First-principles data

A (1 0 0)-oriented surface of SrRuIrSi2 (I-4m2, No. 119) (film thickness 10.4 Å) was studied in hybrid DFT (HSE06), where its calculated energy gap equals 0.00 eV.
Cd4Te2SSe (Cm, No. 8) was studied in Stillinger-Weber (force field), where its bulk modulus B equals 48 GPa.
Ba8AuN2 (C2/m) was studied in AM05, where its density of states N(E) averaged over approximately E_F ± 0.4 eV equals 0.577 states/eV per atom.
Within r2SCAN+D3(BJ), TaNb2Se6H3 (Cm, No. 8) is found to have a hole conductivity effective mass (directional harmonic mean) of 1.023 m0, a Voigt–Reuss–Hill shear modulus of 34.76 GPa, an E_VRH of 85.93 GPa, a formation energy referenced to the R3m phases of TaSe2H and NbSe2H of -0.736 meV/atom and a VRH Poisson's ratio of 0.236.